Pb3HgSe2Te2 [R3m]
functional: DFT (LDA)
remark: without LO-TO splitting
maximum zone-center phonon frequency (no LO-TO splitting): 135 cm⁻¹

orthorhombic TaNb<sub>3</sub>V<sub>4</sub>Al<sub>4</sub> [Pmm2], +0.5% (001) biaxial strain
functional: PET-MAD-S 1.6 (machine-learned potential)
lowest zone-centre optic mode frequency (negative when imaginary): 78.12 cm⁻¹

trigonal SnSi<sub>6</sub>C [P3m1], at 15 GPa
functional: PET-MAD-S 1.6 (machine-learned potential)
lowest zone-centre optic mode frequency (negative when imaginary): 44.77 cm⁻¹

triclinic CuGeF<sub>6</sub> [P-1], -1% (001) biaxial strain
functional: DFT-r2SCAN
remark: without LO-TO splitting
maximum zone-center phonon frequency (no LO-TO splitting): 658 cm⁻¹